Computed values

[WO3(C6H5O3)(OH)]2− in water, distorted octahedral, singlet, ligand bound by 1 carbonyl O and 1 phenolic O; ligand, in any protonation state: maltolate
functional: ωB97M-V/SMD//B3LYP-D4 with no outer waters
Wiberg bond order from W to the ligand's phenolic O: 0.34
Wiberg bond order from W to the ligand's carbonyl O: 0.22
lowest Wiberg bond order from W to oxo: 1.34
highest Wiberg bond order from W to oxo: 1.43
Wiberg bond order from W to hydroxide: 0.50